First-principles data

r2SCAN meta-GGA gives KBaMo6Te6 (P-6) a cell length a of 9.709 angstrom, a length of lattice vector c of 4.595 angstrom, a D_calc of 6.718 g/cm3 and a nearest-neighbor distance averaged over all atoms of 2.864 angstrom.
DFT (PBEsol) gives K2Cu2CrTe4 (No. 12) an atomic volume of 26.1 Å^3/atom.
DFT (PBEsol) predicts that WFeRu6 (No. 123) (remark: not the ground state) has an atomic volume of 13.4 Å^3/atom.
BLYP predicts that Au2Ge (No. 225) (on the lattice of Au2Si) has a C44 of 6.01 GPa, a Poisson's ratio νH in the Hill approximation of 0.465, a longitudinal acoustic velocity (polycrystalline average) of 2.987 km s⁻¹, a transverse elastic wave velocity in the polycrystal of 0.768 km s⁻¹ and a Debye temperature from elastic wave velocities of 95.97 K.